First-principles data

Task: estimate the r2SCAN result for rhombohedral Ge1 O6 Y2 Zn1 [R-3].
Answer: conduction-band effective mass 0.51 mₑ